Computed values

With PBEsol+SOC, we obtain for CoNi$_5$ (001) (P2/m, No. 10) (6.0 Å thick layer) a work function of 5.08 eV.
Calculations on Mn$_2$TiSe$_4$ (010) (Cm, No. 8) (8.7 Å thick layer) with r²SCAN+rVV10 yield a work function of 5.19 eV.
With vdW-DF3-opt1, we obtain for LaYRuCu (110) (F-43m, No. 216) (7.3 Å thick layer) a work function of 3.37 eV.
With r²SCAN+rVV10, we obtain for AuNi$_3$Sn$_3$ (010) (Cm, No. 8) (4.0 Å thick layer) a work function of 4.65 eV.